At the ωB97M-V/C-PCM//B3LYP-D4 level, Ga–As bond cleavage in Ga(OH)$_2$(H$_2$O)-AsH$_2$ (a cluster model of GaAs) by OH⁻ in aqueous solution (6 additional explicit water molecules, 1 M etchant, hydrolysis) (remark: this method missed its lab check; no saddle was found, so a constrained structure stands in for it; includes the metal's uptake of water; the metal may hold too few waters) shows a Gibbs energy of the first transition state relative to the separated reactants (Ga-As breaks, 25 °C) of 1.6 kJ/mol. According to ωB97M-V/SMD//B3LYP-D4, the cleavage of the Ti–O bond by HF in water for the Ti(OH)$_3$-OTi(OH)$_3$ cluster model of TiO$_2$ (3 additional explicit H₂O, etchant at 1 mol L⁻¹, path starting with binding of the new group at the metal center) (remark: this method missed its lab check; in ωB97M-V/SMD it lies below a neighboring minimum, so is no barrier from that side; includes the metal's uptake of water; the metal may hold too few waters; forms with a further bridge, which can be much lower, were left out) has a relative Gibbs energy of TS1 (Ti-F bond forming and H transfer, 25 °C, separated reactants taken as zero) of 17.8 kJ/mol.